According to r2SCAN with HSE06 band edges, an O self-interstitial (O_i) in Ba4RhSbO8 in Cmmm, No. 65 (remark: further charges may be stable) has a (0/2-) defect level above the top of the valence band of 1.84 eV and a (0/2-) defect level below the bottom of the conduction band of 0.00 eV.

At the HSE06 level, interstitial H (H_i) in BiSc(BO3)2 in R-3, No. 148 shows a (1+/1-) defect level above the top of the valence band of 3.31 eV and a (1+/1-) defect level below the bottom of the conduction band of 1.82 eV.

According to PBE0, the Al-Zn pair (Al_Sn–Zn_Sn) in rutile SnO2 has a (2-/3-) defect level above the top of the valence band of 2.56 eV.

According to HSE06, Al on Hf's site in Hf2N2S in Immm (remark: further charges may be stable) has a (3+/1-) defect level above the top of the valence band of 0.33 eV and a (3+/1-) defect level below the bottom of the conduction band of 2.88 eV.

At the r2SCAN with HSE06 band edges level, a Si dopant on a Sb site (Si_Sb) in Mg2InSbN4 in Pmn21, No. 31 shows a (0/1-) defect level above the top of the valence band of 1.05 eV and a (0/1-) defect level below the bottom of the conduction band of 1.19 eV.

According to r2SCAN with HSE06 band edges, Ca vacancy in CaHfTi2O7 in P-1 (site 2i at 0.0 0.25 0.01) has a (4+/2+) defect level above the top of the valence band of 0.28 eV, a (4+/2+) defect level below the bottom of the conduction band of 4.35 eV, a (2+/1+) defect level above the top of the valence band of 1.05 eV and a (2+/1+) defect level below the bottom of the conduction band of 3.58 eV.

At the r2SCAN level, the Ge-Si pair (Ge_Ga–Si_Ga) in monoclinic Ga2O3 (remark: at or just beyond a band edge in HSE06) shows a (2+/0) defect level above the top of the valence band of 3.34 eV.

At the r2SCAN with HSE06 band edges level, a N monovacancy (V_N) in CaGeN2 in I-42d, No. 122 (remark: The perfect crystal gains by a distortion that a defect or a carrier set off in another calculation, so it is probably unstable at 0 K, and these numbers are for the undistorted form) shows a (0/1-) defect level above the top of the valence band of 2.44 eV and a (0/1-) defect level below the bottom of the conduction band of 1.59 eV.